According to PBEsol on rescaled r²SCAN geometries (VASP), Mg on Ga's site at the coherent twin boundary on (111) in GaP (F-43m) (a rotation twin, charge -1) (remark: not checked against measurements; uncertain by about 0.005 eV from the potential step across the fault) has a dopant segregation energy at the site closest to the fault plane, taken from the side of the polar fault with the lower dopant energy, negative values meaning segregation is favored of -0.019 eV.